DFT results

Compound & Space group & Case & Theory & Remark & Surface energy per unit area [J m⁻²] & experiment \\
\hline
(110) rock salt CTa surface & - & 9.5 Å slab & vdW-DF-cx & doubtful: it includes the strain energy of another functional's geometry & 3.8 & CTa (phase not stated): mean surface energy = 1.29 J/m² (1373 K) \\
(010) TaTiW₂ surface & #35 & 9.0 Å slab & SevenNet-0 (machine-learned potential) & - & 2.6 & - \\
(0001) D019 InTi₃ surface & - & 9.5 Å slab & DFT-PBEsol & - & 1.9 & - \\
(110) PtSiV surface & #216 & 4.1 Å slab & DFT-PBEsol & - & 2.0 & - \\
(101̄0) hcp Al surface & - & 4.9 Å slab & EAM (force field) & - & 0.9 & Al (phase not stated): mean surface energy = 1.08 J/m² (at melting point) \\
(100) AsCuSiZr surface & #129 & 7.3 Å slab & DFT-PBE & doubtful: it includes the strain energy of another functional's geometry & 1.6 & - \\
SrCuSb & P63/mmc & (11-20) surface, 8.9 Å film & WC & - & 1.0 & - \\
(112̄0) BiS₂Tl surface & #166 & 6.1 Å slab & rSCAN & doubtful: it includes the strain energy of another functional's geometry & 0.6 & - \\
(101̄0) wurtzite InSb surface & #186 & 12.0 Å slab & DFT-PBE & doubtful: it includes the strain energy of another functional's geometry & 0.3 & - \\
(010) O₅Ta₂ surface & #65 & 13.1 Å slab & revPBE & doubtful: it includes the strain energy of another functional's geometry & 0.5 & - \\
InGa2Al2Sb5 & R3m & (11-20) surface, 4.4 Å film & DFT-PBEsol & - & 0.5 & - \\
(010) RuY₃ surface & #62 & 4.5 Å slab & rev-vdW-DF2 & doubtful: it includes the strain energy of another functional's geometry & 1.0 & - \\
Zn3GeO4 & R3m & (11-20) surface, 5.1 Å film & DFT-PBE & - & 0.4 & - \\
(110) Si₄TiZr surface & #22 & 4.3 Å slab & DFT-PBE & - & 1.7 & - \\
(010) orthorhombic GeNi surface & - & 5.1 Å slab & PET-OMat-S (machine-learned potential) & - & 1.3 & - \\
(001) anatase-type O₂Sn surface & - & 20.8 Å slab & DFT-PBEsol & doubtful: it includes the strain energy of another functional's geometry & 1.7 & - \\